Computed values

| Formula | Symmetry | Case | Functional | Remark | Surface energy [J/m²] |
|---|---|---|---|---|---|
| As2Ga2InP | I-4m2, No. 119 | (100) surface plane, slab thickness = 4.0 Å | PBE+D3(BJ) | doubtful: it includes the strain energy of another functional's geometry | 0.70 |
| C5Pb2Si3 | C2, No. 5 | (100) surface plane, slab thickness = 3.7 Å | PBE | - | 1.23 |